Calculated properties

Within r²SCAN+rVV10, FeCo2Ge2 (space group Pmma, No. 51) is found to have an E_f of -0.09 eV atom⁻¹.
Within SevenNet-l3i5 (machine-learned potential), Na5HCl4 (space group I4/mmm, No. 139) is found to have an E_f of -1.48 eV atom⁻¹.
Within GGA-PBEsol, Au2CuSn (space group R3m, No. 160) is found to have an E_f of -0.03 eV atom⁻¹.
Ni7PdCu4Sn4 (space group Pmmm, No. 47) was studied in DFT-LDA (remark: doubtful: it includes the strain energy of another functional's geometry), where its E_f equals -0.08 eV atom⁻¹.
Within PET-OMat-S (machine-learned potential), InBiSb2Ga2Te9 (space group Cm, No. 8) (remark: doubtful: it includes the strain energy of another functional's geometry) is found to have an E_f of -0.16 eV atom⁻¹.
Pd8Si (space group I4/mmm, No. 139) was studied in SOGGA, where its E_f equals -0.25 eV atom⁻¹.
Within HSE, ZnMoF6 (space group R-3, No. 148) (remark: doubtful: it includes the strain energy of another functional's geometry) is found to have an E_f of -2.57 eV atom⁻¹.
Within GGA-PBEsol, Hg2Mo2Ni3Ir (space group I4mm, No. 107) is found to have an E_f of 0.05 eV atom⁻¹.
Ba2AuCuAs2 (space group P-6m2, No. 187) was studied in r²SCAN+D3(BJ)-ATM+SOC (remark: doubtful: it includes the strain energy of another functional's geometry), where its E_f equals -0.99 eV atom⁻¹.
Hf3TiBi2P2 (space group P3m1) was studied in GGA-PBEsol, where its E_f equals -0.87 eV atom⁻¹.
Within r²SCAN, Ca2NiAgC (space group P4/mmm, No. 123) is found to have an E_f of -0.21 eV atom⁻¹.
Within PBEsol+D3, CsCaI3 (space group R-3c, No. 167) (remark: doubtful: it includes the strain energy of another functional's geometry) is found to have an E_f of -2.12 eV atom⁻¹.
Within HSE, Cs4IrS4 (space group C2/m, No. 12) (remark: not the ground state; doubtful: it includes the strain energy of another functional's geometry) is found to have an E_f of -0.82 eV atom⁻¹.
Within MACE-MPA-0 (machine-learned potential), Li3NdBi2 (space group P-3m1, No. 164) is found to have an E_f of -0.71 eV atom⁻¹.
Ga2ScAlO6 (space group R3, No. 146) was studied in r²SCAN, where its E_f equals -2.82 eV atom⁻¹.
Within SCAN+rVV10, Cu2SiTe3 (space group Fdd2, No. 43) (remark: doubtful: it includes the strain energy of another functional's geometry) is found to have an E_f of -0.06 eV atom⁻¹.